Simulation summary

| Compound | Case | Method | Remark | Zero-point energy term in the adsorption energy of the pre-reaction complex [eV] |
|---|---|---|---|---|
| amorphous SiO<sub>2</sub> with a free OH density of 1.4 nm⁻² | etch step (*O)3SiF + HF(g) → (*O)2SiF2 + *OH (HF breaking the Si-O back bond, with a neighbouring group of the surface as the proton's relay), at the Si atom initially bonded to one F (1.58 Å) and three O (1.63, 1.63, 1.65 Å), 1.63 Å bond cleaved, 1.45 nm² surface cell | r2SCAN+rVV10 | one patch of a glass that a learned potential made; one site of one small amorphous model; the surface is metastable, as it has a lower form | 0.09 |